DFT results

Q: What does transition-state theory on r²SCAN+rVV10 give for (cyclopentadienyl)tris(dimethylamido)hafnium adsorbed on a full inhibitor layer of acetylacetone (enol) (bound by Hacac → C5H7O2* + ½ H2; 2.5 per nm²), less one molecule per cell, on clean Ru(0001) (A = 1.57 nm² per cell) (remark: not checked against measurements; with estimated vibrations)?
A: The Arrhenius activation energy for molecular desorption (250 °C) is 1.10 eV, the log₁₀ of the Arrhenius prefactor for desorption of the intact molecule, in s⁻¹, at 250 °C is 19.1, the common logarithm of k_des in s⁻¹ for the molecularly adsorbed species leaving intact at 150 °C is 6.0, the common logarithm of k_des in s⁻¹ for the molecularly adsorbed species leaving intact at 250 °C is 8.6 and the common logarithm of k_des in s⁻¹ for the molecularly adsorbed species leaving intact at 350 °C is 10.2.

Task: estimate the RPBE on rescaled rev-vdW-DF2 geometries result for Mg in place of one Ti atom 1.8 Å below the Si-terminated C54-TiSi2(111) surface (axes a < b < c) (remark: the same calculation in rev-vdW-DF2 missed its lab check on pure metals; the clean surface is partly reconstructed).
Answer: energy to replace one titanium atom with magnesium using the elemental solids as reservoirs 1.88 eV and ΔE_seg (this site minus the equivalent site at 4.7 Å depth) -0.85 eV